First-principles data

BaSn2S5 (space group Pccn), holes by r2SCAN+SOC → maximum PF/τ at 300 K 14 ×10¹⁰ W/(m K² s), maximum PF/τ at 600 K 18 ×10¹⁰ W/(m K² s), maximum PF/τ at 900 K 19 ×10¹⁰ W/(m K² s)
BaAg2SnSeS3 (space group P1), F on S's site, site 1a at 0.56 0.65 0.48 by DD-RSH-CAM → (+1/−1) charge transition level above the VBM 0.78 eV, (+1/−1) charge transition level below the CBM 0.92 eV
ZrFePt6 (space group P4/mmm) by r2SCAN+SOC → anisotropy constant K 0.66 MJ/m³, MAE 0.51 meV per magnetic atom
bixbyite In2O3 (space group Ia-3), Ba on In's site, site 8a at 0 0 0, in the growth that favours it most by r2SCAN with HSE06 band edges → formation energy with the Fermi level at midgap 3.07 eV